DFT results

Y2PtSe5 (space group Pbam); r2SCAN+rVV10; D_calc: 7.20 g/cm^3